First-principles data

orthorhombic LaOH [Fddd], at 12 GPa by optB88-vdW → electron effective mass m* 0.52 m0
MnFePd3Ni3 [Pmm2], +2.4% uniaxial strain along [001] by DFT (PBEsol) → a-axis length 3.663 Å, b-axis lattice constant 3.695 Å, unit cell dimension c 7.453 Å, ρ 9.978 g/cm³, avg. NN distance rNN 2.573 Å, shortest bond length from Pd to its first coordination sphere 2.563 Å
orthorhombic MgPtMnO4 [Imma], no spin by r2SCAN meta-GGA (remark: doubtful: it includes the strain energy of another functional's geometry) → energy relative to the FM-initialized state 2047 meV per Mn atom
Sr2CuO3 [Immm], -0.8% biaxial strain in the (001) plane by DFT (PBE) → near-Fermi-level density of states (DOS, window half-width ≈ 0.2 eV) 0.125 states/eV per atom, E_strain 1.147 meV/atom, average in-plane stress (tensile positive) -1.390 GPa
orthorhombic Cu2MnSn [Cmcm], -1.5% biaxial strain in the (100) plane by SCAN → near-Fermi-level density of states (DOS, window half-width ≈ 0.2 eV) 0.398 states/eV per atom, degree of spin polarisation around EF -34.36 %, maximum spin magnetic moment on a single atom 3.894 μB [experiment: unstrained Cu2MnSn (Heusler, Fm-3m): ordered moment 4.1 μB (for Mn)]
GeBi2Te4, sheet by DFT (PBE) → calculated direct gap Eg,dir 0.601 eV
hexagonal Ge2Sb2Te5 [P-3m1], +1% uniaxial strain along [11-20] by HSE06@PBE → calculated direct gap Eg,dir 0.466 eV [experiment: unstrained Ge2Sb2Te5 (hexagonal, P-3m1): optical gap 0.5 eV]
tetragonal Ti2Ru3RhAl2 [P4/mmm], -2% biaxial strain in the (001) plane by DFT (PBE) → near-Fermi-level density of states (DOS, window half-width ≈ 0.2 eV) 0.335 states/eV per atom, average in-plane stress (tensile positive) -8.703 GPa
calcite (CaCO3), at 4 GPa by r2SCAN meta-GGA → calculated direct gap Eg,dir 5.863 eV
hexagonal ScN [P63mc], on the lattice of InN by HSE06 hybrid DFT → calculated electronic band gap 4.00 eV [experiment: unstrained ScN (Fm-3m): band gap 0.9 eV]
hexagonal SrMg3 [P63/mmc], +0.75% biaxial strain in the (0001) plane by MACE-MPA-0 (machine-learned potential) → V/N 30.2 A^3/atom
cubic ordered Zr0.25Ti0.75N [Pm-3m], +2% uniaxial strain along [001], other dimensions held by DFT (PBEsol) → calculated electronic band gap 0.00 eV